Computed values

CsAgCl2, (001) slab, thickness of about 11 Å, with substitution of the outermost Ag by Au; optB88-vdW; ionization potential: 5.4 eV
InAl2P2Sb (space group P3m1), (11-20) surface, 6.1 Å film; r²SCAN; ionization potential: 5.2 eV
Al3PAs2(10-10) surface (space group P6_3mc), d_slab = 6.9 Å; r2SCAN+D3(BJ); ionization potential: 5.7 eV
Mg2Nb2O7(110) surface (space group C2/m), d_slab = 10.4 Å; mTASK; ionization potential: 7.3 eV
Be2Zn3SSe4(010) surface (space group Cm), d_slab = 3.8 Å; r²SCAN; ionization potential: 6.3 eV
YSc4AlN6(100) surface (space group C2/m), d_slab = 4.7 Å; HISS; ionization potential: 3.1 eV
Al2MoO6(100) surface (space group P4_2/mnm), d_slab = 4.5 Å; HSE; ionization potential: 8.6 eV
SrAlSiH (space group P3m1), (11-20) surface, 4.2 Å film; r2SCAN+D3(BJ); ionization potential: 3.8 eV
Eu2CN2Cl2(010) surface (space group C2/m), d_slab = 10.3 Å; GGA-PBEsol; ionization potential: 2.2 eV
As2O3 (space group C2), free-standing 2D crystal, 1L; BEEF-vdW; ionization potential: 6.2 eV
Cd3O2Cl2(001) surface (space group P2_1/c), d_slab = 6.0 Å; DFT-LDA; ionization potential: 6.7 eV
MgLu2TiO6(11-20) surface (space group R-3), d_slab = 10.9 Å; GGA-PBEsol; ionization potential: 6.1 eV
BaAgSeF(100) surface (space group P4/nmm), d_slab = 4.3 Å; GGA-PBEsol; ionization potential: 4.2 eV
CaPb2Te3(010) surface (space group Immm), d_slab = 6.4 Å; GGA-PBEsol; ionization potential: 4.5 eV
ordered CdS0.5Se0.5(001) surface (space group Pmmn), d_slab = 7.8 Å; HISS; ionization potential: 5.7 eV
ordered GaTe0.5S0.5 (space group C2/m), free-standing 2D crystal, 1L; HSE06+D3; ionization potential: 6.0 eV